DFT results

chalcopyrite copper aluminium ditelluride, (110) surface plane, 10.8 Å film / RPBE (remark: doubtful: it includes the strain energy of another functional's geometry) / surface energy per unit area: 0.22 J m-2
ZrSn2SSe5 (P3m1) / PBE+D3(BJ) / cell length a: 3.785 Å / lattice parameter c: 18.07 Å